DFT results

r²SCAN ΔSCF gives the metal atom (of those within 4 Å) whose 1s level changes most at interstitial H (charge +1) in amorphous In-Zn oxide (In:Zn = 1:3) (remark: not checked against measurements; a learned potential made the glass; without the cell's charged background, about 0.2 eV higher per unit of positive charge; some sites include a lasting rearrangement of the glass) a site-averaged In 3d CLS (6 In sites, site BE minus mean In BE in the defect-free film) of 0.19 eV, a min. ΔBE(In 3d) (6 In sites, vs. mean In BE of the defect-free film) of -0.23 eV, an In 3d chemical shift with respect to the average In 3d binding energy in the defect-free film, highest of 6 sites where that atom is indium of 0.40 eV, a mean In 3d binding energy of the 3 sites bound to 5 O minus that of all In atoms in the defect-free film of 0.20 eV, a mean In 3d binding energy of the 3 sites bound to 6 O minus that of all In atoms in the defect-free film of 0.17 eV and a site-averaged Zn 2p CLS (25 Zn sites, site BE minus mean Zn BE in the defect-free film) of 0.24 eV. r²SCAN ΔSCF gives an In atom (with a share of the trapped electrons; neighbours O at 2.15, 2.21, 2.26, 2.41 and 2.58 Å; nearest metal Ga at 2.79 Å; 1.75 Å from the defect) at an O vacancy (charge 0; the missing O was bonded to 2 In and 1 Ga; nearest metals Ga at 1.5 Å, In at 1.8 Å, In at 2.3 Å, Ga at 3.4 Å and Ga at 3.4 Å) in non-crystalline In-Ga oxide of metal composition In:Ga = 1:2 (remark: not checked against measurements; a learned potential made the glass) an In 3d BE shift vs. mean In BE of the defect-free film of -0.04 eV. r²SCAN ΔSCF gives an In atom (neighbours O at 2.06, 2.13, 2.13, 2.14 and 2.19 Å; nearest metal In at 3.13 Å; 2.26 Å from the defect) at an O vacancy (charge +2; the missing O was bonded to 2 In and 1 Ga; nearest metals Ga at 2.1 Å, In at 2.2 Å, In at 2.3 Å, In at 3.2 Å and Zn at 3.3 Å) in amorphous In-Ga-Zn oxide (In:Ga:Zn = 3:1:1) (remark: not checked against measurements; a learned potential made the glass; includes a lasting rearrangement of the glass; without the cell's charged background, about 0.2 eV higher per unit of positive charge) an In 3d BE shift vs. mean In BE of the defect-free film of 0.12 eV. r²SCAN ΔSCF gives a metal with a share of the trapped electrons at an O vacancy (charge 0) in amorphous In-Ga-Zn oxide (In:Ga:Zn = 2:1:2) (remark: not checked against measurements; a learned potential made the glass; some sites may ionize in a larger cell) a mean In 3d binding energy of the 5 sites bound to 5 O minus that of all In atoms in the defect-free film of -0.36 eV. r²SCAN ΔSCF predicts that an In atom (neighbours O at 2.09, 2.13, 2.16 and 2.45 Å; H at 1.74 Å; nearest metal Zn at 3.29 Å; 1.74 Å from the defect) at interstitial H (charge -1; as H on metal; nearest metals In at 1.7 Å, Zn at 2.7 Å, Zn at 2.9 Å, Ga at 3.3 Å and Ga at 3.8 Å) in amorphous indium gallium zinc oxide with an atomic ratio of In:Ga:Zn = 2:3:1 (remark: not checked against measurements; a learned potential made the glass; usually not the lowest form at this charge; includes a lasting rearrangement of the glass; without the cell's charged background, about 0.2 eV higher per unit of positive charge) has an In 3d BE shift vs. mean In BE of the defect-free film of -0.12 eV. LAK ΔSCF on r²SCAN geometries predicts that an In atom (with a share of the trapped electrons; neighbours O at 2.16, 2.29, 2.30 and 2.50 Å; nearest metal In at 2.84 Å; 1.77 Å from the defect) at an O vacancy holding one H (charge -1; as H on metal; the missing O was bonded to 2 In and 1 Zn; nearest metals In at 1.5 Å, In at 1.8 Å, Zn at 2.1 Å, Ga at 3.3 Å and Zn at 3.5 Å) in a-InGaZnO4 (low density, 5.24 g/cc) (remark: not checked against measurements; a learned potential made the glass; it may ionize in a larger cell; metals trap two of the electrons, and in HSE06 such forms are almost never as stable as charge +1; without the cell's charged background, about 0.2 eV higher per unit of positive charge) has an In 3d BE shift vs. mean In BE of the defect-free film of -0.20 eV. LAK ΔSCF on r²SCAN geometries gives an In atom (neighbours O at 2.11, 2.15, 2.17, 2.28 and 2.31 Å; H at 1.77 Å; nearest metal Ga at 3.04 Å; 1.77 Å from the defect) at interstitial H (charge -1; as H on metal; nearest metals In at 1.8 Å, In at 2.1 Å, Ga at 2.7 Å, In at 3.2 Å and Ga at 3.4 Å) in non-crystalline In-Ga oxide of metal composition In:Ga = 1:1 (remark: not checked against measurements; a learned potential made the glass; usually not the lowest form at this charge; includes a lasting rearrangement of the glass; without the cell's charged background, about 0.2 eV higher per unit of positive charge) an In 3d BE shift vs. mean In BE of the defect-free film of -0.43 eV.